| Crystal | Symmetry | Case | Functional | Remark | Result |
|---|---|---|---|---|---|
| H/Si(001)-(2×1) with rebonded SB-type steps | - | reaction BH3(g) + H* → BH2* + H2(g) (exchange with a surface group; the two bonds swap partners) at a surface Si atom that is rebonded to a step, 4.73 nm² cell | r2SCAN+rVV10 | the saddle covers only a later part of the step | change in activation energy on including ZPE, with the adsorbed state as the initial state -0.14 eV; zero-point vibrational energy (ZPVE) correction to the TS energy, relative to the separated reactants -0.01 eV |
| Mo | Im-3m | in tension along [221], other stresses relaxed | r2SCAN | past the first instability in r2SCAN | effective elastic modulus of the slowest sound wave at tensile strain ε = 22.5% 25.4 GPa |
| the reaction Rh(acac)(cod)* → Rh(acac)* + cod* on Rh(111) precovered with 3.8 NH per nm² | - | 1.57 nm² cell, acac: acetylacetonate, cod: 1,5-cyclooctadiene | RPBE//rev-vdW-DF2 | DFT didn't follow the whole path | transition-state energy relative to the gas-phase reactant 3.57 eV |
| gaseous AlFBr | - | name: bromofluoroaluminium | r2SCAN-D4//ωB97X-D3(BJ) | not checked against measurements | vertical IP 9.04 eV; VEA 1.62 eV; adiabatic electron affinity 2.06 eV; vertical detachment energy of the anion 2.52 eV |